Calculated properties

crystal  space group  case  method  remark  result  experimental value
monoclinic strontium chromate(VI)  -  -  r2SCAN  -  theoretical density 3.94 g/cm³; formation energy with respect to competing phases -164 meV atom⁻¹; cohesive energy 5.33 eV/atom  density 3.895 g/cm³ (monoclinic, 288 K)
K2LiVO4  C2/m  -  r2SCAN  -  total magnetic moment per atom 0.0 μB per atom  -
Y2InSn3  Cmmm  -  the Boltzmann equation for a metal (on r²SCAN's electron-phonon coupling, with PBEsol's spin-orbit correction)  -  electronic mean free path ℓ at T = 300 K from r²SCAN, with any spin–orbit coupling correction included 7.1 nm; resistivity due to phonon scattering at 300 K, calculated with the r2SCAN functional and any correction for spin-orbit interaction 24.85 μΩ-cm; r2SCAN square-wire resistivity ρ (w = 8 nm, T = 300 K, any SOC correction included) 37.2 μΩ-cm; τ_Drude (300 K, r2SCAN, SOC-corrected where applicable) 8.0 fs; ρ_max/ρ_min over crystal directions 1.28; phonon-limited resistivity along the most conductive direction at 300 K 21.31 μΩ-cm  -
Hf7ZrO16  I-4m2  -  r²SCAN+rVV10  -  bulk elastic modulus 208 GPa  -
KZn₄Sb₃O₁₂  R3  -  HSE06  without LO-TO splitting  highest-frequency Γ mode without LO–TO splitting 730 cm^-1  -
A15 Nb₃Te  -  -  the Boltzmann equation for a metal (r²SCAN, scaled by Ziman's formula, with PBEsol's spin-orbit correction)  -  phonon-limited resistivity at 77 K from the Ziman formula (r2SCAN, including any spin-orbit correction) 5.03 μΩ-cm  -
MgHgSe₂  I-42d  -  r²SCANh  -  low-frequency dielectric constant 12  -
SrZnOTe  P63mc  -  DD-r²SCANH with spin-orbit coupling  -  difference between the lowest direct and fundamental band gaps (E_dir − Eg) in DD-r2SCANH 0.00 eV  -
AuCu3-type YTl3  Pm-3m  -  r2SCAN  -  theoretical density 11.01 g/cm³; formation energy with respect to competing phases -22 meV atom⁻¹; cohesive energy 2.89 eV/atom; density of states at the Fermi level 0.49 per eV per atom  -
MgSc2Te4  C2/m  -  r²SCAN+rVV10  -  theoretical density 5.10 g/cm³; cohesive energy 4.20 eV/atom  -
Sc₃CoSi₂  Pnma  -  r2SCAN  -  mean atomic volume 18 Å³ per atom  -
In5As3Se3  Cm  (010) surface  r²SCAN+rVV10  -  surface energy 0.6 J/m²  -
MnPtAl  P6₃/mmc  -  r2SCAN  -  theoretical density 10.30 g/cm³; formation energy with respect to competing phases -15 meV atom⁻¹; cohesive energy 4.99 eV/atom; density of states at the Fermi level 0.31 per eV per atom  -
fcc cobalt metal (331) surface  -  -  r2SCAN  -  surface energy 2.7 J/m²  Co (Fm-3m): mean surface energy 1.95 J/m² (solid-vapour, near melting point)
CsRb2Ho(PO4)2  P-3m1  -  HSE06  4f levels left out  calculated E_gap 6.8 eV  -
strontium hexaluminate  P6₃mc  -  r2SCAN  -  modulus of rigidity 126 GPa; elastic modulus (E) 314 GPa  -
Sn₃Se₃S (201) surface  P2₁/m  -  r²SCAN+rVV10  -  surface energy 0.3 J/m²  -
CrGeS3  R-3  -  HSE06  -  calculated lowest direct bandgap 2.51 eV  -
ScNbNi₂Pb₂  R3m  -  AMSET without the carriers' screening of phonons (r²SCAN's bands fitted to HSE06's, with spin-orbit coupling)  -  hole mobility at 600 K (AMSET) 39 cm² V⁻¹ s⁻¹; maximum p-type power factor at 600 K from AMSET 52.2 μW/(cm K²); p-type Seebeck coefficient S (10¹⁹ cm⁻³, 600 K, AMSET) 375 uV/K; p-type zT_max at 600 K for an assumed κ_lat 1.40; AMSET hole mobility along the second-best axis at 600 K 56 cm² V⁻¹ s⁻¹; polar optical phonon scattering rate of holes in the pure crystal at 600 K 33.2 per ps  -
BaLa₂O₄  Fd-3m  -  HSE06  -  mean atomic volume 20 Å³ per atom  -
LiAcBi  P4/nmm  -  r²SCAN+rVV10, from the Fermi surface  -  mean plasma frequency 0.66 eV  -
Cu₂MgSiSe₄  Pmn2₁  -  r²SCAN's bands fitted to HSE06's (with spin-orbit coupling)  -  HSE06+SOC band gap of the bands used 2.11 eV  -
inverse spinel NFO  Imma  -  r2SCAN  -  total magnetic moment per atom 0.3 μB per atom  NiFe2O4 (inverse spinel, Fd-3m): saturation moment per atom 0.329 μB (0 K)
Sb₂Br₉  P-3m1  -  r²SCAN+rVV10  -  mean atomic volume 40 Å³ per atom  -